Computed values

wurtzite GaN (space group P63mc), Fe on Ga's site next to Zn on Ga's site, charge 0, spin 2, about C1 symmetry, nucleus: Ga with 4 N at 1.94 to 1.97 Å, 3.21 Å from the atom with the most spin by DD-PBE0 on HSE06 geometries (remark: the isotropic part lacks core polarization) -> ⁶⁹Ga isotropic hyperfine coupling 13.4 MHz, axial hyperfine coupling constant b of ⁶⁹Ga (with A∥ = a + 2b) 1.39 MHz
β-Ga2O3 (space group C2/m), Ca on Ga's site next to In on Ga's site, charge +1, spin 1, on the Ga site with 6 O at a mean 2.00 Å and the Ga site with 6 O at a mean 2.00 Å, about C1 symmetry, nucleus: Ga with 6 O at 1.92 to 2.08 Å, 2.08 Å from the atom with the most spin by PBEsol on HSE06 geometries (remark: the isotropic part lacks core polarization) -> ⁶⁹Ga isotropic hyperfine coupling -19.2 MHz, axial hyperfine coupling constant b of ⁶⁹Ga (with A∥ = a + 2b) -0.16 MHz